First-principles data

* ZrSi2 (No. 63), copper atom occupying a silicon lattice site (Cu_Si), lowest-energy inequivalent site: optB86b-vdW on r2SCAN geometries (remark: not checked against measurements) Cu impurity formation energy, referenced to bulk Cu and bulk Si 0.17 eV
* surface reaction SiCl4* → SiCl3* + Cl* on nickel-terminated δ-Ni2Si(100) (axes b < a < c) precovered with 13.4 silicon atoms/nm², slab cell with a surface area of 1.05 nm²: r2SCAN+rVV10//rev-vdW-DF2 (remark: the same calculation in rev-vdW-DF2 missed its lab check on clean surfaces' barriers; the surface itself rearranges; the saddle is mainly another motion than the bond's breaking) reverse activation barrier from the separately adsorbed products 2.54 eV
* bare Si0.5Ge0.5(100) with buckled dimers (p(2×2)), etch step CH2F2(g) → CH2F (on 1 Ge) + F (on 1 Si) (CH2F2 breaking its C-F bond), A_cell = 1.22 nm²: r2SCAN+rVV10 (remark: one random arrangement of the alloy) fluorine–carbon separation in the transition state for the bond that breaks 1.75 angstrom, lower limit on the imaginary-mode frequency ν_i at the saddle point 414 1/cm
* SiC (F-43m), S on Si's site at the intrinsic stacking fault on (111), charge 0: PBEsol on rescaled r2SCAN geometries (VASP) (remark: not checked against measurements; a lower structure may be missing) E_seg at the site nearest the fault plane, negative for binding 0.103 eV, minimum segregation energy among sites near the fault, negative if attractive 0.062 eV
* gaseous TiI2, name: titanium diiodide: binary-encounter-Bethe (BEB) theory on Hartree-Fock orbitals with an ωB97M-V threshold (remark: not checked against measurements) total electron impact ionisation cross-section at 10 eV 0.145 Å², total electron impact ionisation cross-section at 12 eV 1.79 Å², total electron impact ionisation cross-section at 15 eV 4.82 Å², total electron impact ionisation cross-section at 20 eV 8.50 Å², total electron impact ionisation cross-section at 30 eV 12.3 Å², total electron impact ionisation cross-section at 50 eV 14.2 Å²
* amorphous In-Zn mixed oxide with a molar In-to-Zn ratio of 5:1, O atom (bonded to 3 In at 2.02 to 2.04 Å), quenched, defect-free, sample ID 7: LAK on r2SCAN geometries (remark: such values missed their lab check; a learned potential made the glass) nuclear quadrupole coupling constant C_Q of ¹⁷O 5.27 MHz
* rutile SnO2 (No. 136), technetium atom occupying a tin lattice site (Tc_Sn), ground-state configuration in each charge state: DD-r2SCAN (remark: not checked against measurements) trace of the relaxation volume tensor for q = +1, E_F at the VBM -4.6 Å3, relaxation volume (charge state +1, electron reservoir at the CBM) 4.0 Å3
* dissociation of adsorbed N2 into 2 N adatoms on Ru(10-15) with NH preadsorbed at 8.9 nm⁻², slab cell with a surface area of 1.35 nm²: rev-vdW-DF2 (remark: not checked against measurements; the layer rearranges into a higher form than its reference, and a lower one may exist) surface reaction energy ΔE, each adsorbate in its own cell -0.12 eV
* YAG (Al5Y3O12), boron atom occupying an yttrium lattice site (B_Y): DD-RSH-CAM (remark: this charge state isn't settled) nearest-neighbour B–O distance, charge state +4 1.39 angstrom, B displacement from the ideal lattice site, charge state +4 1.24 angstrom, nearest-neighbour B–O distance, charge state +3 1.48 angstrom, B displacement from the ideal lattice site, charge state +3 1.02 angstrom
* WO2Cl2 + GeH4 → W(GeH3O)(OH)Cl2 (addition, gas phase): ωB97M-V//ωB97X-D3(BJ) (remark: not checked against measurements; strong spin-orbit coupling is left out) enthalpy change from reactants to products at 298 K 54.0 kJ/mol, ΔG_rxn (100 °C, 1 bar) 94.3 kJ/mol, ΔG_rxn (200 °C, 1 bar) 106.4 kJ/mol, ΔG_rxn (300 °C, 1 bar) 118.4 kJ/mol, ΔG_rxn (400 °C, 1 bar) 130.4 kJ/mol
* Pca2_1 Hf0.5Zr0.5O2(111) ferroelectric capacitor with Ir(111) electrodes under short-circuit boundary conditions, 6 cation planes thick, ordered alloy, fcc Ir strained to fit the film, abrupt single-domain model, polarization counted from cubic fluorite, polarized from bottom to top, with one O vacancy just above cation plane 5 from the bottom (by its place in the cubic fluorite), on a site that is threefold in the bulk, one per 45 Å², neutral cell: r2SCAN+rVV10 (remark: not checked against measurements; the vacancy moved to another sort of site, and these values are for that one) post-relaxation distance from the vacant lattice site to the closest Zr 2.35 angstrom, post-relaxation distance from the vacant lattice site to the closest O 2.16 angstrom, post-relaxation distance from the vacant lattice site to the closest Ir 2.24 angstrom, post-relaxation distance from the vacant lattice site to the closest Hf 2.03 angstrom
* bare Ta(110), C atom (in C5H12AlO; bonded to 2 H and Al, and to 3 Ta of the surface) of reacted AlMe2(OiPr) (split into C5H12AlO (on Ta) and H (on Ta)), coverage 0.81 per nm²: PBEsol ΔSCF on r2SCAN+rVV10 geometries (remark: not checked against measurements; other products may be lower) ΔBE (C 1s, adsorbate-free surface WF added) vs. C bonded to 3 H and Al in the gas-phase DMAI monomer, AlMe2(OiPr) -1.24 eV